1. Zr-Co-Al compound ZrCoAl₅ (space group P4/mmm): PBEsol DOS within ~0.2 eV of E_F 0.339 states/eV per atom, G_VRH 82.39 GPa, E_VRH 200.9 GPa, C11 241.2 GPa, C12 52.32 GPa, C13 58.94 GPa
2. niobium vanadium bromide (NbVBr₆) (space group I4/mmm): PBEsol density 3.950 g cm⁻³, average nearest-neighbor distance ⟨d_NN⟩ 2.535 Å, a-axis lattice constant 7.187 Å, unit-cell parameter c 10.15 Å, average nearest-neighbor distance at the 2-coordinate Br site 2.539 Å
3. HfPtSSe₃ (space group P3m1), +4.5% biaxial strain in the (0001) plane: optB88-vdW calculated electronic band gap 0.21 eV
4. Ga5Sn (space group Cmmm): LDA volume per atom 19.2 A^3/atom
5. MgAgCu2 (space group I-4m2): rSCAN E_form -0.03 eV/atom
6. Nb-Cu compound Nb₃Cu₂ (space group I4/mmm), on the lattice of V3Cu2: HSEsol DOS within ~0.2 eV of E_F 0.491 states/eV per atom
7. GaAlP2 (space group P-4m2), +1.5% uniaxial strain along [100]: PBEsol+D3(BJ) volume per atom 20.2 A^3/atom
8. ordered In₁.₅Al₀.₅AsBi (space group P3m1): optB88-vdW (remark: doubtful: it includes the strain energy of another functional's geometry) E_form -0.06 eV/atom
9. Nb₂CP₂ (space group C2/m): vdW-DF-cx volume per atom 13.8 A^3/atom
10. SrIrZnCd (space group Cm): MACE-MPA-0 (machine-learned potential) volume per atom 24.9 A^3/atom
11. BaCu2Se2 (space group I41/amd): r2SCAN static dielectric constant 11.6
12. Rh-Au-Sn compound RhAuSn₂ (space group P3̄m1): PBEsol (remark: doubtful) ⟨v_F⟩ 8.300 10⁵ m/s